Computed values

According to rVV10, C4H6N2S3 (space group #14) has a computed minimum direct energy gap of 2.603 eV. At the vdW-DF2 level, Ba2AgAuIn intermetallic (space group #44) (uniaxially strained by +2.4% along [010]) (remark: doubtful: it relaxed to a cell whose proportions differ from the given one's by over 8%) shows a mean atomic volume of 36.0 Å3/atom. According to r²SCAN, C3 Ge3 Sn4 (space group #160) has an a-axis lattice constant of 3.325 Å, a c-axis length of 60.40 Å, a crystal density of 6.279 g/cc, an average nearest-neighbor distance of 2.203 Å, a minimum first-shell coordination distance d_min of Sn of 2.185 Å and a maximum distance from Sn to its first-shell neighbors of 3.325 Å. According to AM05, Pd5PbAs (palladium lead arsenide) (space group #123) (under biaxial strain of -2.4% in the (001) plane) (remark: doubtful) has a DOS near E_F (about ±0.2 eV) of 0.336 states/eV per atom.